{"formula": "In2Al4N5As", "sg": "P3m1", "case": "on the lattice of Ga2Al4N5As", "xc": "DFT-r2SCAN", "mean distance to the nearest neighbour [Å]": 1.903, "mean distance from the In site to its first shell of neighbours [Å]": 2.063}
{"formula": "ordered MnSn0.5Ge0.5", "sg": "I4mm", "case": "+3% biaxial strain in the (001) plane, other dimensions held", "xc": "DFT-r2SCAN", "mean distance to the nearest neighbour [Å]": 2.547, "shortest distance from Mn to its first shell of neighbours [Å]": 2.491, "longest distance from Mn to its first shell of neighbours [Å]": 2.962}
{"formula": "Ba5In", "sg": "P4/mmm", "case": "+2% uniaxial strain along [100], other dimensions held", "xc": "DFT-r2SCAN", "mean distance to the nearest neighbour [Å]": 4.006, "shortest distance from In to its first shell of neighbours [Å]": 3.668, "longest distance from In to its first shell of neighbours [Å]": 3.668}
{"formula": "Cd3PbS3Se", "sg": "P4/mmm", "case": "on the lattice of Cd3HgS3Se", "xc": "DFT-r2SCAN", "mean distance to the nearest neighbour [Å]": 2.754, "mean distance from the Pb site to its 6 nearest neighbours [Å]": 2.771}
{"formula": "terbium monotelluride (TbTe)", "sg": "Fm-3m", "case": "+2% biaxial strain in the (110) plane, other dimensions held", "xc": "DFT-PBEsol", "mean distance to the nearest neighbour [Å]": 3.105, "shortest distance from Te to its first shell of neighbours [Å]": 3.105, "longest distance from Te to its first shell of neighbours [Å]": 3.135}
{"formula": "TiGeO4", "sg": "I41/amd", "case": "on the lattice of ZrGeO4", "xc": "DFT-PBEsol", "mean distance to the nearest neighbour [Å]": 1.843, "mean distance from the Ti site to its 8 nearest neighbours [Å]": 2.181}
{"formula": "digallium tritelluride (Ga2Te3)", "sg": "Fddd", "case": "on the lattice of Sc2Te3", "xc": "DFT-PBEsol", "mean distance to the nearest neighbour [Å]": 2.713, "mean distance from the Ga site to its 6 nearest neighbours [Å]": 2.879}
{"formula": "Ni2SnSb", "sg": "P-6m2", "case": "+2.25% biaxial strain in the (11-20) plane, other dimensions held", "xc": "DFT-r2SCAN", "mean distance to the nearest neighbour [Å]": 2.595, "shortest distance from Sb to its first shell of neighbours [Å]": 2.626, "longest distance from Sb to its first shell of neighbours [Å]": 2.638}